hexagonal LuAl3 (P63/mmc) by MACE-MPA-0 (machine-learned potential) -> bulk modulus 75 GPa
NbSi2C3 (P3m1) by PET-MAD-S 1.6 (machine-learned potential) -> bulk modulus 204 GPa
MnFe2Co4Ni5 (Pmmm) by PET-OMat-S (machine-learned potential) -> bulk modulus 169 GPa
GaAlSb2 (Cm) by PET-MAD-S 1.6 (machine-learned potential) -> bulk modulus 50 GPa
trigonal Pt3Ni5Si4 (P3m1) by SevenNet-0 (machine-learned potential) -> bulk modulus 131 GPa
cubic Cs4IBr3 (Pm-3m) by PET-OMat-S (machine-learned potential) -> bulk modulus 9 GPa
orthorhombic NbVSn2O8 (Immm) by SevenNet-0 (machine-learned potential) -> bulk modulus 173 GPa
orthorhombic In2GaAsSb2 (Imm2) by MACE-MPA-0 (machine-learned potential) -> bulk modulus 44 GPa
rhombohedral Sn4S6TeSe (R3m) by PET-OMAD-S (machine-learned potential) -> bulk modulus 37 GPa
orthorhombic VPtNi (Imm2) by PET-OMat-S (machine-learned potential) -> bulk modulus 222 GPa
Li3Cu2Cl5 (C2/m) by MACE-MPA-0 (machine-learned potential) -> bulk modulus 18 GPa
Ga5PAs4 (R3m) by PET-OMAD-S+D3(BJ) (machine-learned potential) -> bulk modulus 73 GPa
cubic AlIn3P4 (P-43m) by CHGNet 0.3.0 (machine-learned potential) -> bulk modulus 42 GPa
cubic Hf3ZrN4 (Pm-3m) by PET-OMat-S (machine-learned potential) -> bulk modulus 252 GPa
monoclinic CaMgTe4 (P21/c) by SevenNet-0 (machine-learned potential) -> bulk modulus 34 GPa
rhombohedral InGa3SbP3 (R3m) by GFN1-xTB (tight binding) -> bulk modulus 69 GPa